[r2SCAN] BeInAlSe4 in I-4: electron effective mass = 0.26 electron masses